HSE06 predicts that Cr3Co (Pm-3n) has an electronic density of states near the Fermi level (within about 0.2 eV) of 0.427 states/eV per atom, a spin polarisation near the Fermi level of 47.06 % and a max. atomic spin moment ms of 1.950 μ_B.
LDA gives HgSnSeTe (Amm2) (remark: doubtful: it includes the strain energy of another functional's geometry) a heat of formation of -0.1 eV atom⁻¹.
r2SCAN gives BaSrCu3O5 (C2/m) (C2/m atomic arrangement with 100% mixed pairs) a heat of formation of -1.7 eV atom⁻¹.
MS1 predicts that Pb2ZrO4 (I4/mmm) has a cell volume per atom of 16 Å^3/atom.
LDA predicts that VCu3 (Fm-3m) has an electronic density of states near the Fermi level (within about 0.2 eV) of 0.554 states/eV per atom and an average Fermi velocity of 2.738 10⁵ m/s.
PBEsol predicts that K3Ag2AuAs2 (C2/m) (-2.4% equibiaxial strain in (001)) has an electron effective mass m* of 0.17 m₀.
PBEsol gives CdHfF6 (P4/mmm) (P4/mmm atomic arrangement with 67% mixed pairs) a lowest photon energy hν with α ≥ 10 μm⁻¹ of 6.342 eV, a power reflection coefficient at 589 nm of 3.368 %, a refractive index at 589 nm of 1.450, an imaginary part of the refractive index at 589 nm of 0.000, a refractive index at 193 nm of 1.812 and an imaginary part of the refractive index at 193 nm of 0.189.
r2SCAN gives BaAl2ZrO6 (P21/c) (+2.4% equibiaxial strain in (001)) an electron effective mass m* of 0.50 m₀.